DFT results

Within DFT (r2SCAN), monoclinic VBeCsS3 in No. 11 (remark: the magnetic order is undecided) is found to have a net spin moment of 0.33 Bohr magnetons per atom. Within DFT (r2SCAN), AlMo3O6 in R-3 (remark: the magnetic order is undecided) is found to have an energy of the lowest non-ferromagnetic order relative to the ferromagnetic state of -4 meV per magnetic atom. Within DFT (r2SCAN), monoclinic Ni2CoMn2 in No. 12 is found to have a crystal density of 8.10 g/cc, an energy above the lowest-energy combination of other phases of 126 meV per atom, an energy of cohesion of 4.21 eV per atom and a D(E_F) of 0.62 per eV per atom. Within PET-MAD, harmonic, on a structure that the potential relaxed and DFT didn't, CaLaO2 in P-3m1 is found to have a minimum optical mode frequency at Γ from a machine-learning force field (MLFF, imaginary modes negative) of 12 cm⁻¹, a ML-potential frequency of the top Gamma-point phonon excluding the LO shift of 541 cm⁻¹, a lowest phonon frequency at cell-doubling wavevectors from a machine-learning potential (negative if imaginary) of 5 cm⁻¹, a MLIP minimum phonon frequency ω_min (negative if imaginary, otherwise 0) of 0 cm⁻¹, a MLIP maximum phonon frequency of 541 cm⁻¹ and a mean phonon frequency ⟨ω⟩ (MLIP) of 244 cm⁻¹. triclinic MoMgBaO5 in No. 2 was studied in DFT (r2SCAN), where its mean atomic volume equals 15.5 Å³/atom. FePdSbO5 in P-1 was studied in r2SCAN+U+rVV10, where its maximum local moment m_max equals 3.97 Bohr magnetons, its magnetic polarization J equals 0.00 T and its energy of the lowest non-ferromagnetic order relative to the ferromagnetic state equals -74 meV per magnetic atom. Within DFT (r2SCAN), monoclinic RuCaSiSe5 in No. 7 is found to have a ΔH_f of -0.92 eV per atom. Within r2SCAN+rVV10, RhGa3P2 in Cmc21 is found to have a crystal density of 6.31 g/cc, an energy above the lowest-energy combination of other phases of 268 meV per atom, an energy of cohesion of 3.99 eV per atom and a D(E_F) of 0.09 per eV per atom. monoclinic Mo2WO7 in No. 4 was studied in r2SCAN+rVV10, where its mean atomic volume equals 11.4 Å³/atom. Within r2SCAN+rVV10, tetragonal HgCs2S2 in No. 139 is found to have a crystal density of 4.21 g/cc, an energy above the lowest-energy combination of other phases of 30 meV per atom and an energy of cohesion of 2.71 eV per atom. Mg3AgSb3 in Cm was studied in r2SCAN+rVV10, where its mean atomic volume equals 25.1 Å³/atom. Bi2Fe4O9 in Pbam was studied in r2SCAN+U, where its ΔH_f equals -1.59 eV per atom.